Compound  Space group  System  Theory  Remark  Result
MgCdPt2In2  P-4m2, No. 115  +2% (001) biaxial strain  HSEsol  doubtful  E(ε) − E(0) 4.933 meV per atom
kesterite Ag2ZnSiS4  -  -  r²SCAN+D3(BJ)-ATM  -  V/N 20.5 Å^3/atom
chalcopyrite GaAlN2  -  -2.25% (001) biaxial strain  DFT (LDA)  -  calculated lowest direct band-gap energy E_dir 3.208 eV
MgBe2ZnS4  P-42m, No. 111  +2% biaxial (001) strain at constant perpendicular cell length  evGW0@r²SCAN  -  calculated bandgap 4.99 eV